compound & symmetry & case & method & remark & result \\
\hline
amorphous In-Ga oxide (In:Ga = 2:1) & - & O atom (bonded to 3 In and 1 Ga; 3.88 Å from the defect) at an O vacancy holding two H (charge +2; as one H on metal and a hydroxyl; the missing O was bonded to 4 In; nearest metals In at 2.1 Å, In at 2.2 Å, In at 2.3 Å, In at 2.6 Å and In at 3.6 Å) & LAK on r2SCAN geometries & such values missed their lab check; a learned potential made the glass & quadrupole coupling C_Q of ¹⁷O 1.50 MHz \\
am-InGaZnO$_{4}$ & - & O atom (bonded to 2 In and 2 Zn at 1.97 to 2.17 Å), defect-free quenched configuration #4 & LAK on r2SCAN geometries & such values missed their lab check; a learned potential made the glass & quadrupole coupling C_Q of ¹⁷O 3.10 MHz \\
gas-phase reaction AlH2F → AlH2 + F & - & - & a collision-limit estimate on ωB97M(2)//PBE0-D3(BJ) with Lindemann falloff & not checked against measurements & log10 of an upper bound on the rate constant in s⁻¹ (300 °C, in 100 Pa of N2) -46.6 \\
alpha-Al$_{2}$O$_{3}$ & R$\bar{3}$c & Ir$_{i}$, net magnetization 0 μB (q = +1), 1 μB (q = 0) & r2SCAN + one-dimensional multiphonon theory with HSE06 coupling & one charge is never the lowest (negative U); from an extrapolated curve; depends on where the coupling is taken; such values missed their lab check badly, and real capture can be far faster & direct multiphonon capture cross-section at 300 K (electron capture at charge +1) 9.3e-14 cm² \\
Si vacancy near the Si$_{4}$O$_{5}$N$_{2}$/Si(001) interface & - & Δz = 5.0 Å into Si from interface 2, site with coordination 4 (all Si) & HSE06 hybrid DFT & one site in one model; the carrier is trapped on other atoms nearby & net spin moment (charge state -2) 0.00 μB; shortest distance across the vacancy, Si-Si (charge state -2) 2.40 Å \\
bare NiAl(110) & - & Mo(CO)6 adsorbed, 0.92 nm² cell & r2SCAN+rVV10 & - & change in the cell's dipole moment on adsorption (positive if its positive end points outward) 0.03 e Å; change in work function on adsorption -0.06 eV; zero-point correction to the adsorption energy -0.02 eV; harmonic entropy of adsorption (250 °C, 1 bar) -217 J/(mol K) \\
adlayer of HfCp on Hf/N-terminated HfN(100) & - & supercell area of 1.03 nm² & rev-vdW-DF2 & not checked against measurements; the program warned about an electronic state & mean formation energy per adsorbate (4.9 per nm², against Hf(s), CH4(g) and H2(g)) 4.60 eV \\
fcc Ir(111) junction with an Si areal density of 12.1 × 10¹⁸ m⁻² between the two Ir leads & - & listed bottom first, close-packed rows parallel across the junction, the two leads twinned & r2SCAN meta-GGA & an idealized interface & net Bader charge per area of the Si 18.3 e/nm² \\